DFT-r2SCAN run on tetragonal Sr2AgZn4In3 intermetallic (No. 115) finished: wavelength (dip in reflectance) = 410 nm, reflectance (dip in reflectance) = 50 %